crystal & case & theory & ligand amine N–Ru Wiberg bond order & min. Ru–O(aqua) Wiberg bond order (WBO) & maximum Ru–OH₂ Wiberg bond index \\
\hline
[Ru(C3H10N2)(H2O)4]3+ (solvent: water) & octahedral, doublet, ligand bound by 2 amine N; ligand, in any protonation state: 1,3-diaminopropane & ωB97M-V/SMD//B3LYP-D4 with no outer waters & 0.51 & 0.28 & 0.41 \\